Si (Fd-3m), cleavage through a sheet of Pb on Si sites in the (111) plane, 1.95 Pb per nm² or 1 per 4 primitive cells of the plane, neutral cell, cut between atomic planes 2.36 Å apart / r2SCAN (remark: not checked against measurements; may depend on the slab's thickness; less certain, as the guest may lift the face's reconstruction) / change in relaxed cleavage energy per lead atom (energy of segregation from the crystal to the cleaved surface, negative means embrittlement) -1.48 eV / relative change in relaxed cleavage energy compared with the pristine crystal -15.3 % / ideal work of separation to form two relaxed surfaces 2.57 J/m2
amorphous indium gallium zinc oxide with an atomic ratio of In:Ga:Zn = 3:1:2, O atom (bonded to 1 Ga and 2 Zn at 1.84 to 2.00 Å), pristine, quenched model 7 / r2SCAN (remark: such values missed their lab check; a learned potential made the glass) / C_Q (e²qQ/h) of ¹⁷O 4.05 MHz / EFG asymmetry parameter η 0.53
antiparallel bilayer of HfSe2 on GaSe midway between AbbA BaC and AbbA CbA stacking, registry given bottom first, anions in caps, strained to a shared lattice constant a / rev-vdW-DF2 (remark: not checked against measurements) / electrostatic potential of the top vacuum region relative to the bottom one -45.5 mV
gas-phase negative ion formation via e⁻ + IrS2 → IrS + S⁻ / PBE0-D3(BJ)//ωB97X-D3(BJ) (remark: not checked against measurements) / 0 K thermochemical limit for the reaction 2.02 eV
the aqueous equilibrium C6H20N4²⁺ ⇌ C6H19N4⁺ + H⁺, ligand, in any protonation state: triethylenetetramine / PBE0-D3(BJ)/SMD//B3LYP-D4 with 12 explicit outer waters (remark: the method's mean absolute error on like measurements is 1.6 log units) / pK_a at 25 °C 6.2
amorphous Al2O3 with 7.2 F per nm², reaction aniline → NHPh* + H* (by N-H scission), 1.11 nm² cell, gas at 10 Pa / transition-state theory on r2SCAN+rVV10 (remark: this method missed its lab check on sticking probabilities; includes a rearrangement of the surface; one patch of a glass that a learned potential made; the slab has a lower form; with estimated vibrations) / log10 of the prefactor of the reaction from the adsorbed state in s⁻¹ at 250 °C 13.0 / decadic logarithm of the rate coefficient in s⁻¹ for reaction out of the adsorbed state at 250 °C -4.7
gas-phase dissociation VCl3(SMe)⁻ → VCl2(SMe)⁻ + Cl / ωB97M-V//ωB97X-D3(BJ) (remark: not checked against measurements; far from the other functionals) / dissociation energy (T = 0 K) 4.18 eV
gas-phase dissociation Cu(acac)(N2)⁻ → Cu(N2) + acac⁻, acac: acetylacetonato / ωB97M-V//ωB97X-D3(BJ) (remark: not checked against measurements; the ion is at best metastable; a ligand is only loosely held, with no true bond) / dissociation energy (T = 0 K) 1.13 eV
adsorbed RhF3 on Rh(111) / detailed balance with unit sticking on optB88-vdW//rev-vdW-DF2 (remark: the same calculation in rev-vdW-DF2 missed its lab check on binding energies; some starts fell apart, so it may be short-lived) / log10 of the desorption rate constant in s⁻¹ at 200 °C -21.3 / log10 of the desorption rate constant in s⁻¹ at 300 °C -14.5 / log10 of the desorption rate constant in s⁻¹ at 400 °C -9.8
amorphous indium gallium zinc oxide with an atomic ratio of In:Ga:Zn = 3:1:1, hydroxyl's O at interstitial H (charge -1; with two electrons trapped on metals) / LAK ΔSCF on r2SCAN geometries (remark: a learned potential made the glass; without the cell's charged background, about 0.2 eV higher per unit of positive charge; most sites may ionize in a larger cell; most sites include a lasting rearrangement of the glass; most sites are probably less stable than at charge +1) / mean O 1s core-level binding-energy shift over 15 sites (relative to the O mean in the defect-free film) 1.32 eV / lowest of 15 site-resolved oxygen 1s binding-energy shifts, with the oxygen mean in the defect-free film taken as zero 0.58 eV / O 1s BE shift vs. the defect-free film's O mean (highest of 15 sites) 1.85 eV / mean shift in O 1s core-electron binding energy (ΔCEBE) across the 5 sites whose first coordination shell is 2 In, measured from the O average in the defect-free film 1.19 eV / mean core-level binding-energy shift ΔEB of O 1s (3 sites bonded to 2 In and 1 Zn, zero at the O average of the defect-free film) 1.04 eV
Os2Al3 (I4/mmm), off-center N on Al's site, the 4e Al site / LAK + defect scattering theory (remark: not checked against measurements; spin-orbit coupling would change it; another form has nearly the same energy) / Tr(Δρ0)/(3c) (c → 0) 36.4 μΩ cm per at.%
bare a-InGaZnO4, etch step CF3I(g) → CF3 (on 1 O) + I (on 2 Zn) (CF3I breaking its C-I bond), in-plane cell area of 1.16 nm² / transition-state theory on rev-vdW-DF2//r2SCAN+rVV10 (remark: not checked against measurements; one patch of a glass that a learned potential made) / log10 of the reaction rate per free site in s⁻¹ from the gas phase at 1 Torr and 250 °C -5.5 / log10 of the reaction rate per free site in s⁻¹ from the gas phase at 1 Torr and 600 °C -2.6 / base-10 logarithm of the first-order rate constant in s⁻¹ for reaction of the adsorbed reactant at 25 °C -13.8 / base-10 logarithm of the first-order rate constant in s⁻¹ for reaction of the adsorbed reactant at 250 °C -2.5 / base-10 logarithm of the first-order rate constant in s⁻¹ for reaction of the adsorbed reactant at 600 °C 3.6
α-In2Se3/α-In2Se3 bilayer (top layer fourfold side down, bottom layer fourfold side up) undergoing interlayer translation from AcBbA BcCaB to AcBbA CaAbC, P⊥ = 8 GPa, sites bottom → top, anions uppercase / r2SCAN+rVV10 (remark: not checked against measurements) / magnitude of the electrostatic potential step across a lone α-In2Se3 layer on this lattice 1.364 V
hydroxylated monoclinic HfO2(-111), with 2.3 terminal OH and 2.3 bridging OH per nm², surface Hf atom (bonded to 6 O, and to F of the adsorbate; 1.5 Å below the adsorbate-free surface's top heavy atom; one of 3 alike) beside the adsorbed product of the step O-H* + MoF6 → O-MoF5* + HF, coverage 0.76 per nm² / PBEsol ΔSCF on r2SCAN+rVV10 geometries (remark: its lab check passed, but had no case like this; the product may have lower forms; less sure for a transition metal in a compound) / Hf 4f7/2 CLS relative to the substrate component 0.32 eV
anatase TiO2 with 1 Mg for Ti and 1 interstitial Mg in 8 formula units, lowest arrangement found, stress-free, space group P1, the ideal anatase cell's axes a ≤ b / LDA (remark: not checked against measurements; the cell is polar, so this may be a frozen ferroelectric's response; includes local shifts around the defects) / polarization estimated from nominal ionic charges 8.9 μC/cm²
H adatom on Ir(111) already carrying 11.6 F atoms/nm², A = 1.03 nm² / rev-vdW-DF2 / Bader net charge Q_ads 0.03 e / Δφ on adsorption -0.03 eV / highest harmonic vibrational frequency of the adsorbate 2140 cm-1
amorphous Si2N2O with 1.7 NH2, 3.4 OH and 3.4 NH per nm², C atom (in C2H4O; bonded to H, O and C, and to N of the surface) of reacted MeCHO (turned into C2H6NO (with NH2 from the slab, on Si)), coverage 0.85 per nm² / r2SCAN ΔSCF on r2SCAN+rVV10 geometries (remark: not checked against measurements; one small patch, and a learned potential made the glass; the surface is metastable, as it has a lower form; other products may be lower) / core-level C 1s binding-energy shift (relative to C bonded to H, O and C in gaseous MeCHO) -1.52 eV / initial-state part of the C 1s shift (relative to C bonded to H, O and C in gaseous MeCHO) 0.17 eV / final-state (screening) part of the C 1s shift (relative to C bonded to H, O and C in gaseous MeCHO) -1.69 eV
β-silicon nitride, silicon-site hafnium (HfSi), total spin moment of 1 μB in the -1 charge state and 0 μB in the -2 charge state / r2SCAN (remark: such energies were too low in their lab check) / vertical optical transition energy for electron ionization at q = -2 2.10 eV / Eem^vert (h⁺ capture, initial q = -2) 2.89 eV
reaction Co(Cp)* → Co(cyclo[CCHCHCHCH])* + H* on Si-terminated CoSi2(111) / harmonic transition-state theory on r2SCAN+rVV10//rev-vdW-DF2 (remark: the same calculation in rev-vdW-DF2 missed its lab check on barriers) / log10 of the forward rate coefficient in s⁻¹ at 200 °C -6.1 / log10 of the forward rate coefficient in s⁻¹ at 300 °C -2.8 / log10 of the forward rate coefficient in s⁻¹ at 400 °C -0.5 / log10 of the backward rate constant in site⁻¹ s⁻¹ at 300 °C and unit coverages 0.6
0.5 ML O(3-fold hollow)/Mo(110)-(2×1), surface Mo atom (bonded to O and 9 Mo, and to N and 2 F of the adsorbate; 0.9 Å below the adsorbate-free surface's top heavy atom) beside reacted NF3 (split into N (on Mo) and 3 × F (on Mo)), areal coverage of 0.89 per square nanometer / RPBE ΔSCF on r2SCAN+rVV10 geometries (remark: its lab check passed, but had no case like this; other products may be lower) / Mo 3d5/2 binding energy (referenced to the Fermi level, calibrated to one measured line) 228.59 eV / Mo 3d5/2 CLS relative to the substrate component 0.70 eV
interstitial H near the interface of HfO2/SiO2 on Si(001), 0.7 Å into the Si from interface 1, the upper (001) face of Si against SiO2, bonded to 2 Si at charge +1, bonded to 1 Si at charge -1 / HSE06 (remark: one site in one model; a metastable level; this method missed its lab check; includes rebonding) / defect level for the vertical transition from charge 0 to +1, measured from the silicon valence band edge 0.48 eV / Franck-Condon shift in the final state of the 0 → +1 charge transition 0.44 eV / ΔQ (+1/0) 2.6 amu^½ Å
PdSc2 (Fd-3m), at the r2SCAN equilibrium geometry / LAK (remark: it has a gap, or nearly one, in some functional, so may be no metal) / ballistic-limit conductance per cross-sectional area, current crossing the (001) plane 0.183 ×10¹⁵ S/m² / ballistic-limit conductance per cross-sectional area, current crossing the (110) plane 0.179 ×10¹⁵ S/m² / ballistic-limit conductance per cross-sectional area, current crossing the (111) plane 0.183 ×10¹⁵ S/m²
adsorbed Mo cluster of 5 atoms on alpha-cristobalite SiO2 (101) having 4.9 Si-H sites per nm², most favorable adsorption geometry found, cluster unreacted with the surface / r2SCAN+rVV10 (remark: this method missed its lab check; rests on an intact structure that is metastable against reacting with the surface) / per-atom dissociation energy of the supported cluster into isolated adatoms 2.43 eV / energy required to detach a single atom from the cluster onto the bare surface as an isolated adatom 3.66 eV / E_form per atom (vs. bulk metal) 3.32 eV / E_bind per atom, free-atom reference (positive = stable) 2.67 eV / energy to split into supported clusters of 3 and 2 atoms 5.28 eV
perovskite-phase SrTiO3 with 2 neodymium substituted for strontium and 1 strontium vacancy for every 4 formula units, lowest-energy ordering found, stress-free Cm structure, pseudocubic setting with a ≤ b ≤ c, clamped single-domain response at 0 K / LDA (remark: the same calculation in r2SCAN+rVV10 missed its lab check; functionals disagree over twofold along one direction; the cell is polar, so this may be a frozen ferroelectric's response; omits the quantum motion that keeps real SrTiO3 non-polar) / average total (electronic + ionic) dielectric constant 123 / a-axis static dielectric constant 158 / εb(0) 117 / static permittivity εc 94.4
B2 AuMg, at the r2SCAN equilibrium geometry / LAK + Boltzmann transport with a constant mean free path (remark: not checked against measurements) / transverse Lorentz-force magnetoresistance Δρ/ρ (mean over three axes, B × MFP = 100 T nm) 0.53 % / transverse Lorentz-force magnetoresistance Δρ/ρ (mean over three axes, B × MFP = 1000 T nm) 19 % / orbital LMR at B × MFP = 100 T nm (mean of three axes) 0.16 % / orbital LMR at B × MFP = 1000 T nm (mean of three axes) 5.7 %
transition state of the gas-phase ligand exchange Ru(Me-amd)2(CO)2 + Al(CH3)3 → Ru(Me-amd)(CH3)(CO)2 + Al(Me-amd)(CH3)2, singlet path, step 1 of 2; Me-amd: N,N'-dimethylacetamidinate / ωB97X-D3(BJ) / scissile Ru–N bond distance 2.11 angstrom / Ru-N Mayer bond order (bond broken by the reaction) 0.53 / scissile Al–C bond distance 2.01 angstrom / Al-C Mayer bond order (bond broken by the reaction) 0.95 / Ru-C bond distance (bond that forms during the reaction) 3.01 angstrom / Ru-C Mayer bond order (bond formed by the reaction) 0.10
TiSi2 (titanium disilicide) (Fddd), bound C–vacancy pair, with the vacancy on the Ti site,, C coordinated by 4 Si / PBEsol on rescaled r2SCAN geometries (remark: not checked against measurements) / vacancy trapping energy of interstitial carbon neglecting zero-point energy (positive when trapping is favorable) 0.48 eV / Eb(C–vacancy) for interstitial C (positive = bound, incl. r²SCAN ZPE) 0.48 eV
the Al adatom on Al-terminated D022 Al3V(101), ideal cut, lowest-energy termination / r2SCAN + transition-state theory with r2SCAN vibrations (remark: this method missed its lab check on pure metals' adatoms; uses lower magnetic states in which it wasn't relaxed; this ideal face wouldn't be stable in equilibrium) / decimal logarithm of the defect diffusivity in cm²/s for surface migration along [010] at 300 °C -8.8
the aqueous cleavage of the Si-O bond of Si(OSiH3)2(CH3)-OSiH3 (a cluster model of a low-k organosilicate) by HF with H3O⁺, 3 further explicit waters, etchant at 1 mol/L, its parts already together, direct path with no adduct / PBE0-D3(BJ)/SMD//B3LYP-D4 (remark: this method missed its lab check) / ΔGRC relative to isolated reactants (T = 25 °C) 27.7 kJ mol⁻¹ / relative Gibbs energy of the TS at 25 °C (Si-F formation, Si-O cleavage and 3 H transfers, separated reactants = 0) 90.1 kJ mol⁻¹ / product-complex free energy at 25 °C, referenced to the free reactants 24.2 kJ mol⁻¹
Cl substituting for Ru at the metastable form of the coincidence interface of RuAl(110) with O-terminated α-quartz SiO2(0001), most open Ru site substituted (one solute per 1.26 nm²), 10:6 commensurate cells, misorientation 0°, SiO2 strains 1.1% and -1% / r2SCAN (remark: not checked against measurements; an idealized interface, with no sites tried inside the SiO2; the partner has distorted; the clean interface may be only metastable; a lower, rearranged form isn't counted; the host has moments that may be an artifact; the interface was relaxed in a higher electronic state; the solute relaxes over 1 Å off that site) / E_seg relative to a substitutional site in bulk RuAl (negative if bound) -4.61 eV
gaseous AlMePh, name: methyl(phenyl)aluminium / binary-encounter-Bethe (BEB) theory on Hartree-Fock orbitals with an ωB97M-V threshold (remark: not checked against measurements) / total electron-impact ionization cross section at 50 eV 18.4 Å² / total electron-impact ionization cross section at 70 eV 19.0 Å² / total electron-impact ionization cross section at 100 eV 18.2 Å² / total electron-impact ionization cross section at 200 eV 14.1 Å² / total electron-impact ionization cross section at 500 eV 8.10 Å² / total electron-impact ionization cross section at 1000 eV 4.88 Å²
an extra Na atom in amorphous SrTiO3, charge +1, Fermi level at mid-gap, mean over cells' lowest sites / r2SCAN+rVV10 on r2SCAN geometries (remark: not checked against measurements; a learned potential made the glass) / dissolution energy relative to bulk Na -2.02 eV / formation energy with μ_Na set to the energy of an isolated Na atom -3.16 eV